First-principles data

[r²SCAN] Sc2AgSe in Cmcm: width of the photon-energy range with hyperbolic dispersion = 0.00 eV, interband ε2 averaged over 800–2500 nm = 30
[r²SCAN] Mg4PtCu in I422: width of the photon-energy range with hyperbolic dispersion = 0.00 eV, interband ε2 averaged over 800–2500 nm = 37
[r²SCAN] CaLa2Cu in Cmcm: width of the photon-energy range with hyperbolic dispersion = 0.00 eV, interband ε2 averaged over 800–2500 nm = 39
[r²SCAN] Ca5ScAu6 in Cmmm: width of the photon-energy range with hyperbolic dispersion = 0.00 eV, interband ε2 averaged over 800–2500 nm = 20
[r²SCAN+rVV10] La3Bi2S in P-3m1: width of the photon-energy range with hyperbolic dispersion = 0.10 eV, interband ε2 averaged over 800–2500 nm = 9.9
[r²SCAN] Sr3Al4 in Cmcm: width of the photon-energy range with hyperbolic dispersion = 0.00 eV, interband ε2 averaged over 800–2500 nm = 32
[r²SCAN] La4Cu3In in Pmm2: width of the photon-energy range with hyperbolic dispersion = 0.00 eV, interband ε2 averaged over 800–2500 nm = 41
[r²SCAN] BaZnAl in P-6m2: width of the photon-energy range with hyperbolic dispersion = 0.03 eV, interband ε2 averaged over 800–2500 nm = 27
[r²SCAN] La2Ga3Al2 in Cmcm: width of the photon-energy range with hyperbolic dispersion = 0.00 eV, interband ε2 averaged over 800–2500 nm = 40
[r²SCAN] Mg3AgGa in C2/m: width of the photon-energy range with hyperbolic dispersion = 0.00 eV, interband ε2 averaged over 800–2500 nm = 67
[r²SCAN] ScZn2 in Imma: width of the photon-energy range with hyperbolic dispersion = 0.00 eV, interband ε2 averaged over 800–2500 nm = 38
[r²SCAN] YScCu2Ge2 in P-3m1: width of the photon-energy range with hyperbolic dispersion = 0.08 eV, interband ε2 averaged over 800–2500 nm = 28